Computed values

a-InGaZnO₄ (low density, 5.24 g/cc), O atom (bonded to 4 In at 2.06 to 2.64 Å), defect-free quenched configuration #3 by HSE06 on r²SCAN geometries (remark: such values missed their lab check; a learned potential made the glass) => electric quadrupole coupling constant C_Q of the O-17 nucleus 2.71 MHz